DFT results

V2PtS2Se4 (P3m1) | GAM (remark: doubtful: it includes the strain energy of another functional's geometry) | ΔHf -0.21 eV atom⁻¹
Ga3AlP2Sb2 (Pmm2) | DFT-PBEsol | K0 65 GPa
MgZr4Cu (P4/mmm) | DFT-PBEsol | basal-plane ρλ 15.74 10⁻¹⁶ Ω m² | ρλ along the c-axis 43.68 10⁻¹⁶ Ω m² | Poisson's ratio νH in the Hill approximation 0.304 | longitudinal wave speed cL in a polycrystal 4.666 km s⁻¹ | shear sound speed (polycrystalline) 2.474 km s⁻¹ | θD from the mean sound velocity 300.6 K
LaY2LuO6 (P3m1) | r2SCAN+D3(BJ) (remark: without LO-TO splitting) | highest phonon wavenumber at q = 0 (without LO–TO splitting) 560 cm⁻¹
Cd2Zn3Te5 (I-4m2) | DFT-PBEsol | θD from the mean sound velocity 194.1 K
Mo2Ag2Cu (I4mm), +1.6% uniaxial strain parallel to [001] | DFT-PBEsol | mean atomic volume 15.0 A^3/atom
Cd3S2Te (Imm2) | GW (G0W0@r2SCAN) | calculated direct gap Eg,dir 1.552 eV
Ca2Fe4B4ON (Cmmm) | DFT-r2SCAN | density of states N(E) averaged over approximately EF ± 0.4 eV 0.378 states/eV per atom | spin polarization near the Fermi level -20.10 % | largest atomic spin magnetic moment 1.752 μB
WVS3Se (P3m1) | MACE-MPA-0 (machine-learned potential) (remark: doubtful: it includes the strain energy of another functional's geometry) | ΔHf -0.75 eV atom⁻¹
Au2HgSiTe4 (I-42m) | DFT-PBEsol | C44 24.15 GPa | Poisson's ratio νH in the Hill approximation 0.369 | longitudinal wave speed cL in a polycrystal 3.120 km s⁻¹ | shear sound speed (polycrystalline) 1.419 km s⁻¹ | θD from the mean sound velocity 152.9 K
BeZn2Ge3As6 (C2) | HSEsol | mean atomic volume 21.1 A^3/atom
B2NAs (P-4m2), uniaxial strain ∥ [001]: +1.6%, transverse dimensions constant | r2SCAN+rVV10 | strain energy 3.350 meV per atom | uniaxial stress (+ tensile, − compressive) 7.289 GPa